Calculated properties

a-InZnO (In:Zn = 5:1), O atom (of those within 4 Å) whose 1s level changes most at an O vacancy holding two H (charge 0) by r2SCAN meta-GGA (remark: such values missed their lab check; a learned potential made the glass; some sites aren't minima in HSE06; some sites include a lasting rearrangement of the glass) => absolute value of C_Q(¹⁷O), averaged over 8 sites 3.06 MHz, ¹⁷O NMR quadrupolar coupling magnitude abs(C_Q), lowest of 8 sites 1.92 MHz, upper end of the range of ¹⁷O C_Q magnitudes across 8 sites 4.35 MHz, spread (1 s.d.) in the absolute value of the nuclear quadrupole coupling constant C_Q of ¹⁷O among 8 sites 0.99 MHz, average absolute ¹⁷O quadrupole coupling constant C_Q for the 3 sites where O is bonded to 3 In and 1 Zn 3.79 MHz, magnitude of the ¹⁷O quadrupole coupling constant C_Q (e²qQ/h), mean of 4 sites bonded to 4 In 2.19 MHz